CoCl2(10-14) with one added CoCl2 unit, reaction Co(HCOO)* + Cl* → CoCl(HCOO)(g) at the added Co atom (originally bonded to 4 Cl), 1.49 nm² cell
functional: r2SCAN+rVV10
remark: not checked against measurements
energy required for desorption of the etch product: 1.82 eV

clean β-Ga2O3(010) surface, reaction GaCl3(CO)* + 3 H* (on O) → Ga vacancy holding 3 H + GaCl3(CO)(g) at a top Ga atom (originally bonded to 3 O), 1.37 nm² supercell
functional: ωB97M-V//r2SCAN+rVV10
remark: not checked against measurements; a state may be metastable; the surface is metastable, as it has a lower form
energy required for desorption of the etch product: 3.16 eV

CuCl(110), reaction Cu(PMe3)2* + Cl* → Cu vacancy + CuCl(PMe3)2(g) at a top Cu atom (originally bonded to 3 Cl), 1.60 nm² cell
functional: rev-vdW-DF2//r2SCAN+rVV10
remark: not checked against measurements; a state may be metastable; the whole slab distorted, so it may not be the real surface
energy required for desorption of the etch product: 1.86 eV

fluorinated monoclinic HfO2(-111), with 18.3 F per nm², reaction Hf(PEt3)2* + 4 F* → Hf vacancy + HfF4(PEt3)2(g) at a top Hf atom (originally bonded to 6 F; already out on the surface, 6.3 Å from its lattice site), in a rebuilt form of the surface, 1.31 nm² cell
functional: ωB97M-V//r2SCAN+rVV10
remark: not checked against measurements; crowded by its periodic images; the surface has many rebuilt forms, and lower ones may exist; the surface is metastable, as it has a lower form
energy required for desorption of the etch product: 4.37 eV